## an adlayer of cod on Rh(111), 1.01 nm² cell, cod: 1,5-cyclooctadiene
rev-vdW-DF2 results
remark: at best metastable in rev-vdW-DF2; a forced packing, past saturation
eΦ at an adsorbate coverage of 5.0 per nm²: 3.98 eV
adsorbate Bader charge, averaged over the adlayer, at 5.0 adsorbates/nm²: -0.18 e

## Ru in P6_3/mmc, #194, free-standing (0001) slab, 2.35 nm thick,, 11-atomic-layer-thick film
r2SCAN meta-GGA results
remark: this method missed its lab check on elements' work functions
Φ: 4.99 eV

## pseudomorphic silver on niobium (100), 2-layer film
r²SCAN+rVV10 results
electron work function: 3.82 eV
shortest adlayer–Nb(substrate) interatomic distance, first adlayer: 2.89 Å
mean Bader charge per first-layer atom: -0.44 e
size of the outermost atomic layer's Hirshfeld spin moment, per atom: 0.00 μ_B
top-layer d-band centroid relative to the Fermi energy: -4.36 eV

## Ir in Fm-3m, #225, free-standing (111) slab, 0.67 nm thick,, slab of 3 atomic layers, ordered Cl adlayer (7.8 atoms/nm²) on the top surface
PBEsol on rescaled r²SCAN geometries results
remark: this method missed its lab check on elements' work functions
electron work function W, mean of the top and bottom sides: 5.51 eV

## an adlayer of TiCp on Si/Ti-terminated C54-TiSi2(131) (axes a < b < c), 1.11 nm² cell
rev-vdW-DF2 results
eΦ at an adsorbate coverage of 0.9 per nm²: 4.02 eV
adsorbate Bader charge, averaged over the adlayer, at 0.9 adsorbates/nm²: 0.59 e
eΦ at an adsorbate coverage of 1.8 per nm²: 3.78 eV
adsorbate Bader charge, averaged over the adlayer, at 1.8 adsorbates/nm²: 0.52 e
eΦ at an adsorbate coverage of 2.7 per nm²: 3.54 eV
adsorbate Bader charge, averaged over the adlayer, at 2.7 adsorbates/nm²: 0.45 e

## Cu in Fm-3m, #225, free-standing (110) slab, 0.76 nm thick,, slab of 6 atomic layers, ordered Cl adlayer (5.5 atoms/nm²) on the top surface
PBEsol on rescaled r²SCAN geometries results
remark: this method missed its lab check on elements' work functions
electron work function W, mean of the top and bottom sides: 5.06 eV

## Mo2N in I4_1/amd, #141, free-standing (101) slab, 0.75 nm thick,, 12-layer slab, Mo-terminated on both sides, surface layer 0.94 Å above the next Mo/N layer before relaxation
r2SCAN meta-GGA results
remark: this method missed its lab check on elements' work functions
Φ: 4.09 eV

## RhAl in Pm-3m, free-standing 0.44 nm diameter [111] nanowire, 6 atoms per repeat, as Al3Rh3
PBEsol on rescaled r²SCAN geometries results
remark: this method missed its lab check on elements' work functions
Φ: 4.74 eV

## CH* on Al-terminated θ-CuAl2(001), A = 1.46 nm²
rev-vdW-DF2 results
remark: the surface itself rearranges
eΦ at an adsorbate coverage of 6.8 per nm²: 3.99 eV
adsorbate Bader charge, averaged over the adlayer, at 6.8 adsorbates/nm²: -2.10 e
eΦ at an adsorbate coverage of 8.2 per nm²: 3.92 eV
adsorbate Bader charge, averaged over the adlayer, at 8.2 adsorbates/nm²: -2.09 e
eΦ at an adsorbate coverage of 8.9 per nm²: 3.91 eV
adsorbate Bader charge, averaged over the adlayer, at 8.9 adsorbates/nm²: -2.09 e

## AlPt in P2_13, #198, freestanding nanowire (growth direction [110], diameter 1.5 nm), 84 atoms/cell, cell formula Al42Pt42
r2SCAN meta-GGA results
remark: this method missed its lab check on elements' work functions; magnetic here, unlike the bulk, perhaps spuriously
Φ: 4.60 eV

## NH overlayer on TiN(100) with both N and Ti exposed, A = 1.07 nm²
rev-vdW-DF2 results
remark: lies above a mixture of thinner and denser layers in rev-vdW-DF2
eΦ at an adsorbate coverage of 5.6 per nm²: 4.72 eV
adsorbate Bader charge, averaged over the adlayer, at 5.6 adsorbates/nm²: -0.74 e

## W in Im-3m, free-standing 2.24 nm thick (110) film, 10 atomic layers
r2SCAN meta-GGA results
remark: this method missed its lab check on elements' work functions
Φ: 4.85 eV

## pseudomorphic silver on aluminum (111), 2-layer film
r²SCAN+rVV10 results
electron work function: 4.65 eV
shortest adlayer–Al(substrate) interatomic distance, first adlayer: 2.77 Å
size of the outermost atomic layer's Hirshfeld spin moment, per atom: 0.00 μ_B
top-layer d-band centroid relative to the Fermi energy: -4.47 eV

## (100) face of cubic TaN carrying 1.3 adsorbed fluorine atoms per nm², with no adsorbates beforehand, cell area 0.77 nm²
r²SCAN+rVV10 results
remark: the starting surface has a lower form
electron work function: 3.75 eV
work-function difference, modified minus unmodified surface: 0.63 eV

## CN overlayer on HfN(100) with both Hf and N exposed, A = 1.03 nm²
rev-vdW-DF2 results
eΦ at an adsorbate coverage of 8.8 per nm²: 6.87 eV
adsorbate Bader charge, averaged over the adlayer, at 8.8 adsorbates/nm²: -0.66 e
eΦ at an adsorbate coverage of 11.7 per nm²: 7.64 eV
adsorbate Bader charge, averaged over the adlayer, at 11.7 adsorbates/nm²: -0.63 e

## WSi2 in I4/mmm, #139, freestanding nanowire (growth direction [001], diameter 1.28 nm), 75 atoms/cell, cell formula W25Si50
RPBE on rescaled r²SCAN geometries results
remark: this method missed its lab check on elements' work functions
Φ: 4.32 eV

## CH3CH(CH3)O adlayer on the Al-terminated Al3Ti(110) surface, A = 1.4 nm²
rev-vdW-DF2 results
eΦ at an adsorbate coverage of 3.6 per nm²: 2.86 eV
adsorbate Bader charge, averaged over the adlayer, at 3.6 adsorbates/nm²: -0.99 e
eΦ at an adsorbate coverage of 4.3 per nm²: 2.64 eV
adsorbate Bader charge, averaged over the adlayer, at 4.3 adsorbates/nm²: -0.98 e
eΦ at an adsorbate coverage of 5.0 per nm²: 2.77 eV
adsorbate Bader charge, averaged over the adlayer, at 5.0 adsorbates/nm²: -0.96 e

## pseudomorphic tungsten on iridium (100), 3-layer film
r²SCAN+rVV10 results
electron work function: 4.95 eV
shortest adlayer–Ir(substrate) interatomic distance, first adlayer: 2.70 Å
mean Bader charge per first-layer atom: 0.50 e
size of the outermost atomic layer's Hirshfeld spin moment, per atom: 0.00 μ_B
top-layer d-band centroid relative to the Fermi energy: -0.09 eV

## initially bare Al(110), after adsorbing 2.2 Br per nm², 0.90 nm² cell
r²SCAN+rVV10 results
remark: this method missed its lab check on level shifts
electron work function: 5.05 eV
work-function difference, modified minus unmodified surface: 0.88 eV

## surface-bound C6H6 on the (111) facet of molybdenum, A = 1.2 nm²
rev-vdW-DF2 results
eΦ at an adsorbate coverage of 3.3 per nm²: 3.56 eV
adsorbate Bader charge, averaged over the adlayer, at 3.3 adsorbates/nm²: -1.07 e

## CH2CHCH2 overlayer on NiSi(111) with both Ni and Si exposed, A = 1.16 nm²
rev-vdW-DF2 results
eΦ at an adsorbate coverage of 0.9 per nm²: 4.52 eV
adsorbate Bader charge, averaged over the adlayer, at 0.9 adsorbates/nm²: -1.73 e
eΦ at an adsorbate coverage of 1.7 per nm²: 4.20 eV
adsorbate Bader charge, averaged over the adlayer, at 1.7 adsorbates/nm²: -1.75 e
eΦ at an adsorbate coverage of 2.6 per nm²: 3.96 eV
adsorbate Bader charge, averaged over the adlayer, at 2.6 adsorbates/nm²: -1.77 e

## Sb on free-standing graphene with an O_4 divacancy (O substituting rim carbons), relaxed adsorbed position, 70 atoms per periodic cell of the sheet
r²SCAN+rVV10 results
adatom-side work function: 4.04 eV

## adlayer of Cp on Al-terminated γ-TiAl(110), A = 1.83 nm²
rev-vdW-DF2 results
eΦ at an adsorbate coverage of 0.5 per nm²: 4.24 eV
adsorbate Bader charge, averaged over the adlayer, at 0.5 adsorbates/nm²: -0.75 e
eΦ at an adsorbate coverage of 1.1 per nm²: 4.24 eV
adsorbate Bader charge, averaged over the adlayer, at 1.1 adsorbates/nm²: -0.75 e
eΦ at an adsorbate coverage of 1.6 per nm²: 4.24 eV
adsorbate Bader charge, averaged over the adlayer, at 1.6 adsorbates/nm²: -0.75 e

## adlayer of iPr-dad on Si-terminated NiSi2(111), 1.54 nm² cell, iPr-dad: 1,4-diisopropyl-1,4-diazabutadiene
rev-vdW-DF2 results
eΦ at an adsorbate coverage of 0.7 per nm²: 4.19 eV
adsorbate Bader charge, averaged over the adlayer, at 0.7 adsorbates/nm²: -1.40 e
eΦ at an adsorbate coverage of 1.3 per nm²: 3.93 eV
adsorbate Bader charge, averaged over the adlayer, at 1.3 adsorbates/nm²: -1.43 e
eΦ at an adsorbate coverage of 2.0 per nm²: 3.72 eV
adsorbate Bader charge, averaged over the adlayer, at 2.0 adsorbates/nm²: -1.44 e